compound  space group  case  theory  remark  result
rhombohedral YAgO2 (yttrium silver oxide)  R-3m  -  r2SCAN, without spin-orbit coupling, over all directions  -  electron band mass 0.65 m_e
tetragonal Ta-W-Ir compound TaW2Ir  P4/nmm  -  r²SCAN  -  volume per atom 16.2 A^3/atom
monoclinic ZnAl2TiN4 (zinc aluminum titanium nitride)  Pc  -  r²SCAN  -  rigidity modulus 91 GPa; Young's modulus 236 GPa
BaGa12O19  P63mc  (10-10) surface  r²SCAN  -  IP 4.89 eV
L12 scandium trialuminide(111) slab  Pm-3m  -  RPBE  -  non-dissociative N2 adsorption energy with the RPBE functional -0.27 eV
trigonal Ba2ZnH6 (barium zinc hydride)  P-3m1  -  r2SCAN+rVV10  -  mass density 4.86 g/cm³; energy relative to competing phases 39 meV atom⁻¹; cohesive energy 2.73 eV atom⁻¹
triclinic MgFe5O9 (magnesium iron oxide)  P-1  -  HSE06  -  calculated band-gap energy 1.75 eV
tetragonal Nb2Co2AlSb (niobium cobalt aluminum antimonide)  P-4m2  (110) facet, nonmagnetic calculation  r²SCAN  may be polar  surface energy per unit area 2.44 J m⁻²
LuWN3  C2/c  -  LDA  -  mass density 9.39 g/cm³; energy relative to competing phases 73 meV atom⁻¹
orthorhombic CaPbSb2O7  Imma  -  r²SCAN  -  rigidity modulus 90 GPa; Young's modulus 226 GPa
Ca2YAu2O4Cl  P-3m1  (01-12) surface  r²SCAN  -  surface energy per unit area 0.67 J m⁻²
rhombohedral Ti9In4C6 (titanium indium carbide)  R-3m  (0001) facet  r²SCAN  -  vacuum work function 4.19 eV